According to DFT-LDA, GeSn₄ [R-3m] (+2.4% uniaxial strain along [010]) has an average DOS within approximately ±0.2 eV of the Fermi level of 0.071 states/eV per atom, a ΔE vs. the undeformed cell of 3.653 meV per atom and a uniaxial stress (tension positive) of 1.493 GPa.
According to DFT (r2SCAN), the Pt-Ni-Al compound PtNi₃Al₄ [Cmmm] has an average DOS within approximately ±0.2 eV of the Fermi level of 0.356 states/eV per atom.
According to DFT (PBEsol), the lutetium germanide LuGe₂ [Cmmm] (+1% biaxial strain in the (100) plane) has an average DOS within approximately ±0.2 eV of the Fermi level of 0.345 states/eV per atom, a ΔE vs. the undeformed cell of 1.652 meV per atom and an average in-plane stress (tensile positive) of 1.353 GPa.
At the DFT (r2SCAN) level, Cd3Ge [Fm-3m] (remark: doubtful) shows an average DOS within approximately ±0.2 eV of the Fermi level of 0.273 states/eV per atom and a mean magnitude of the group velocity on the Fermi surface of 9.179 10⁵ m/s.
At the r2SCAN+rVV10 level, NbTaS₂Te₂ [P-6m2] shows an average DOS within approximately ±0.2 eV of the Fermi level of 0.816 states/eV per atom.
According to SCAN, CuIn2 [Amm2] (at 1.5 GPa) (remark: doubtful) has an average DOS within approximately ±0.2 eV of the Fermi level of 0.338 states/eV per atom.
According to DFT (PBE), Cu₂NBr [P-4m2] has an average DOS within approximately ±0.2 eV of the Fermi level of 0.587 states/eV per atom and a mean magnitude of the group velocity on the Fermi surface of 4.367 10⁵ m/s.
At the SCAN level, the Zn-Cd-Al compound ZnCdAl [P4mm] (-1% uniaxial strain along [110]) shows an average DOS within approximately ±0.2 eV of the Fermi level of 0.255 states/eV per atom and a mean magnitude of the group velocity on the Fermi surface of 10.91 10⁵ m/s.
According to DFT-LDA, SbNbSe₄ [Cmmm] has an average DOS within approximately ±0.2 eV of the Fermi level of 0.374 states/eV per atom.
According to rVV10, the vanadium molybdenum chloride VMoCl₆ [P-31m] has an average DOS within approximately ±0.2 eV of the Fermi level of 0.585 states/eV per atom, a DOS spin polarization near EF of 78.67 % and a largest local magnetic moment (spin contribution) of 1.437 Bohr magnetons.
At the DFT (PBEsol) level, CoNiAl2 [P4/mmm] shows an average DOS within approximately ±0.2 eV of the Fermi level of 0.538 states/eV per atom, a mean magnitude of the group velocity on the Fermi surface of 4.219 10⁵ m/s, a DOS spin polarization near EF of 13.72 % and a largest local magnetic moment (spin contribution) of 0.458 Bohr magnetons.
According to DFT (PBEsol), the barium bismuth tantalum oxide Ba₂BiTaO₆ [P4/mmm] (at 5 GPa) (remark: doubtful) has an average DOS within approximately ±0.2 eV of the Fermi level of 0.106 states/eV per atom.
According to PBE+SOC, Na₂Rb₂PCl [R-3m] (remark: doubtful) has an average DOS within approximately ±0.2 eV of the Fermi level of 0.243 states/eV per atom.
According to PBE+D3(BJ), AlB3N3As [P3m1] (at 1 GPa) has an average DOS within approximately ±0.2 eV of the Fermi level of 0.194 states/eV per atom.
According to DFT-LDA, the Mg-Li compound MgLi₂ [Fd-3m] (-1% biaxial strain in the (001) plane) has an average DOS within approximately ±0.2 eV of the Fermi level of 0.518 states/eV per atom, a ΔE vs. the undeformed cell of 0.672 meV per atom and an average in-plane stress (tensile positive) of -0.545 GPa.
At the BLYP level, the strontium cadmium iron oxide Sr₂CdFeO₄ [I4/mmm] (remark: doubtful) shows an average DOS within approximately ±0.2 eV of the Fermi level of 0.587 states/eV per atom and a DOS spin polarization near EF of -72.07 %.
At the optB88-vdW level, HfSnTe4 [P2/m] shows an average DOS within approximately ±0.2 eV of the Fermi level of 0.486 states/eV per atom.
According to DFT (PBEsol), the zirconium titanium vanadium nitride Zr₂Ti₂VN₅ [R-3m] has an average DOS within approximately ±0.2 eV of the Fermi level of 0.470 states/eV per atom.
At the DFT (PBE) level, LaPd2Ga3 [P6/mmm] (+2.4% biaxial strain in the (10-10) plane, other dimensions held) shows an average DOS within approximately ±0.2 eV of the Fermi level of 0.420 states/eV per atom, a ΔE vs. the undeformed cell of 15.32 meV per atom and an average in-plane stress (tensile positive) of 5.016 GPa.
At the RPBE level, L12 Ni₃Mn (-2.25% biaxial strain in the (001) plane) shows an average DOS within approximately ±0.2 eV of the Fermi level of 1.029 states/eV per atom, a mean magnitude of the group velocity on the Fermi surface of 2.566 10⁵ m/s, a DOS spin polarization near EF of 6.87 % and a largest local magnetic moment (spin contribution) of 3.116 Bohr magnetons. In experiments on unstrained Ni3Mn (Pm-3m), the ordered moment is 3.18 μB (powder, for Mn, ordered, W = 0.905, neutron diffraction).
At the rev-vdW-DF2 level, the tin rhenium sulfide SnReS₄ [P2/m] (at 2 GPa) (remark: doubtful: the average over energy may be far from the value at the Fermi level itself, and can even change the other way) shows an average DOS within approximately ±0.2 eV of the Fermi level of 0.605 states/eV per atom.
At the DFT (PBE) level, δ-WN [P-6m2] shows an average DOS within approximately ±0.2 eV of the Fermi level of 0.524 states/eV per atom, a mean magnitude of the group velocity on the Fermi surface of 6.963 10⁵ m/s and a ΔE (vs. P63mc phase) of 106.9 meV per atom.
According to WC, Tb2BiO2 [I4/mmm] (-1.5% biaxial strain in the (100) plane) has an average DOS within approximately ±0.2 eV of the Fermi level of 2.343 states/eV per atom, a DOS spin polarization near EF of -94.45 % and a largest local magnetic moment (spin contribution) of 5.854 Bohr magnetons.
According to DFT (PBE), Y2Ni3PCl [R3m] (+2% uniaxial strain along [0001]) has an average DOS within approximately ±0.2 eV of the Fermi level of 0.503 states/eV per atom, a ΔE vs. the undeformed cell of 0.587 meV per atom and a uniaxial stress (tension positive) of 0.653 GPa.
According to DFT (PBE), Fe2NF [R-3m] has an average DOS within approximately ±0.2 eV of the Fermi level of 0.659 states/eV per atom, a mean magnitude of the group velocity on the Fermi surface of 2.361 10⁵ m/s, a DOS spin polarization near EF of -41.60 % and a largest local magnetic moment (spin contribution) of 1.599 Bohr magnetons.
At the DFT (PBEsol) level, the cobalt nickel selenide CoNiSe₂ [P-3m1] (+2% biaxial strain in the (0001) plane, other dimensions held) shows an average DOS within approximately ±0.2 eV of the Fermi level of 0.873 states/eV per atom, a mean magnitude of the group velocity on the Fermi surface of 3.210 10⁵ m/s, a ΔE vs. the undeformed cell of 10.82 meV per atom and an average in-plane stress (tensile positive) of 5.958 GPa.
According to rev-vdW-DF2, Ru3HgC [Pm-3m] (-3% uniaxial strain along [110], other dimensions held) has an average DOS within approximately ±0.2 eV of the Fermi level of 1.303 states/eV per atom, a ΔE vs. the undeformed cell of 16.54 meV per atom and a uniaxial stress (tension positive) of -13.47 GPa.
At the DFT-LDA level, TiNbTe4 [P-6m2] (at 4 GPa) shows an average DOS within approximately ±0.2 eV of the Fermi level of 0.870 states/eV per atom.
According to DFT (PBEsol), MnS [P63/mmc] (on the lattice of NiS) has an average DOS within approximately ±0.2 eV of the Fermi level of 1.200 states/eV per atom, a DOS spin polarization near EF of -35.34 % and a largest local magnetic moment (spin contribution) of 2.037 Bohr magnetons. When unstrained MnS (α, Fm-3m) is measured, the ordered moment is 5 μB (for Mn, 4.2 K).
According to DFT (PBE), PtSr₂O₂S₂ [Imm2] (+1% uniaxial strain along [001]) (remark: doubtful) has an average DOS within approximately ±0.2 eV of the Fermi level of 0.118 states/eV per atom.
At the DFT (PBEsol) level, the Ti-Nb-Rh compound TiNbRh₄ [F-43m] (on the lattice of TiNbCo4) (remark: doubtful) shows an average DOS within approximately ±0.2 eV of the Fermi level of 1.069 states/eV per atom.
At the DFT (PBE) level, LiPd2Sn [Fm-3m] shows an average DOS within approximately ±0.2 eV of the Fermi level of 0.410 states/eV per atom, a mean magnitude of the group velocity on the Fermi surface of 8.523 10⁵ m/s, a ħω_p (directional average) of 7.231 eV and a ⟨ρλ⟩ (orientational average) of 8.463 10⁻¹⁶ Ω m².